Computed values

With SCAN+rVV10, we obtain for V3Ru2Fe (space group P4/mmm, no. 123) (pressure: 12 GPa) a DOS near EF (about ±0.2 eV) of 0.966 states/eV per atom, a spin polarization near EF of 22.38 % and a maximum atom-resolved spin moment of 1.486 Bohr magnetons.

Calculations on alpha-Ta2C (space group P-3m1, no. 164) (applied [1-100]–[0001] shear of +1.12%) with r²SCAN (remark: doubtful: the k-mesh, or the interpolation on it, may be too coarse) yield a DOS near EF (about ±0.2 eV) of 0.232 states/eV per atom.

With PBEsol, we obtain for cubic BaFeO3 (space group Pm-3m, no. 221) (uniaxial strain ε = +2.4% along [111]) a DOS near EF (about ±0.2 eV) of 0.232 states/eV per atom, a spin polarization near EF of -19.23 %, a maximum atom-resolved spin moment of 2.854 Bohr magnetons, an E(ε) − E(0) of 5.707 meV/atom and a uniaxial stress σ (positive in tension) of 6.563 GPa.

With r²SCAN, we obtain for La6C2InSb (space group Fm-3m, no. 225) a DOS near EF (about ±0.2 eV) of 0.474 states/eV per atom, a polycrystalline shear modulus in the Voigt-Reuss-Hill approximation of 42.82 GPa, a Hill Young's modulus EH of 105.0 GPa, an elastic stiffness c11 of 134.8 GPa, an elastic stiffness c12 of 28.67 GPa and an elastic stiffness c44 of 37.09 GPa.

With HSE06, we obtain for ScPtCuGa (space group F-43m, no. 216) a DOS near EF (about ±0.2 eV) of 0.383 states/eV per atom and an average vF of 6.953 10⁵ m/s.

With LDA, we obtain for Mg3Pt2In2 (space group R-3m) (on the lattice of Mg3Ni2In2) a DOS near EF (about ±0.2 eV) of 0.273 states/eV per atom.

With TM, we obtain for BaMg2Ag4 (space group I4/mmm, no. 139) a DOS near EF (about ±0.2 eV) of 0.330 states/eV per atom.

With r²SCAN-L, we obtain for ScLi4Sn (space group F-43m, no. 216) a DOS near EF (about ±0.2 eV) of 0.863 states/eV per atom.